DFT results

La6Mg22Al (Fm-3m), (110) surface
functional: DFT (r2SCAN)
remark: on the La2Mg10Al side of (110), with the saddle 0.07 eV below the gas
r2SCAN E_act for surface dissociation of H2 (gas-phase initial state): 0 eV

(010) monoclinic Sn2CuAs3 surface (Cc)
functional: DFT (r2SCAN)
remark: on (010), next to As and Sn
r2SCAN E_act for surface dissociation of H2 (gas-phase initial state): 0.5 eV
final-state energy for H2 dissociation onto adjacent sites (r2SCAN): -0.58 eV
r2SCAN saddle-point energy for H2 dissociation: 0.50 eV

TbMgGa (P-62m), (10-10) surface
functional: DFT (r2SCAN)
remark: on the TbMgGa side of (10−10), with the saddle 0.23 eV below the gas
r2SCAN E_act for surface dissociation of H2 (gas-phase initial state): 0 eV

(100) cubic InTi3B surface (Pm-3m)
functional: DFT (r2SCAN)
remark: on the Ti2B side of (100), with the saddle 0.25 eV below the gas
r2SCAN E_act for surface dissociation of H2 (gas-phase initial state): 0 eV

(010) orthorhombic SnCdCu2Te2S2 surface (Fmm2)
functional: DFT (r2SCAN)
remark: on the CdSnS2 side of (010), nearest to S and Sn
r2SCAN E_act for surface dissociation of H2 (gas-phase initial state): 0.93 eV
r2SCAN saddle-point energy for H2 dissociation: 0.93 eV

(0001) trigonal Sn2Mg6Ge surface (P-3m1)
functional: DFT (r2SCAN)
remark: on (0001), nearest to Mg and Sn
r2SCAN E_act for surface dissociation of H2 (gas-phase initial state): 1.265 eV
final-state energy for H2 dissociation onto adjacent sites (r2SCAN): 1.18 eV
r2SCAN saddle-point energy for H2 dissociation: 1.27 eV

(113) tetragonal Ni7Fe5 surface (P4/mmm)
functional: DFT (r2SCAN)
remark: on (113), nearest to Fe
r2SCAN E_act for surface dissociation of H2 (gas-phase initial state): 0 eV

(001) tetragonal ZrGeSb surface (P4/nmm)
functional: DFT (r2SCAN)
remark: on (001), next to Sb
r2SCAN E_act for surface dissociation of H2 (gas-phase initial state): 1.011 eV
final-state energy for H2 dissociation onto adjacent sites (r2SCAN): -0.07 eV
r2SCAN saddle-point energy for H2 dissociation: 1.01 eV

(102) tetragonal ZnBeGe2As4 surface (I-42m)
functional: DFT (r2SCAN)
remark: on (102), nearest to As and Ge
r2SCAN E_act for surface dissociation of H2 (gas-phase initial state): 0.365 eV
r2SCAN saddle-point energy for H2 dissociation: 0.36 eV

(010) orthorhombic CdMg2TeSe2 surface (Cmc21)
functional: DFT (r2SCAN)
remark: on (010), next to Cd and Te
r2SCAN E_act for surface dissociation of H2 (gas-phase initial state): 1.304 eV
dissociation barrier of adsorbed H2 (r2SCAN): 1.41 eV
r2SCAN saddle-point energy for H2 dissociation: 1.30 eV
final-state energy for H2 dissociation onto adjacent sites (r2SCAN): 1.05 eV

MnGaSn (I4/mmm), (001) surface
functional: DFT (r2SCAN)
remark: on (001), next to Ga and Sn
r2SCAN E_act for surface dissociation of H2 (gas-phase initial state): 0.874 eV
final-state energy for H2 dissociation onto adjacent sites (r2SCAN): 0.18 eV
r2SCAN saddle-point energy for H2 dissociation: 0.87 eV

(0001) trigonal BiK3As6Se12 surface (P-3)
functional: DFT (r2SCAN)
remark: on (0001), next to Se
r2SCAN E_act for surface dissociation of H2 (gas-phase initial state): 1.732 eV
final-state energy for H2 dissociation onto adjacent sites (r2SCAN): 1.33 eV
r2SCAN saddle-point energy for H2 dissociation: 1.73 eV